| compound | system | method | remark | transition level above valence band of In0.5Ga0.5As (+1/0) [eV] |
|---|---|---|---|---|
| regular arsenic-arsenic bond near the interface of Al2O3 with the arsenic-terminated (001) face of In0.5Ga0.5As | 1.2 Å into the In0.5Ga0.5As from interface 2, the lower As-terminated (001) face of In0.5Ga0.5As against Al2O3, at a site bonded to 1 Al + 1 As + 1 Ga + 1 In | TASK | one site in one model; one charge is only metastable; a lower state of another sort isn't counted; includes a wider rearrangement of the stack; the same calculation in HSE06 missed its lab check | -0.44 |